Calculated properties

Task: estimate the DFT-HSE06 result for Al₂NaKSb₈ (Pm, #6).
Answer: computed band gap Eg 0.48 eV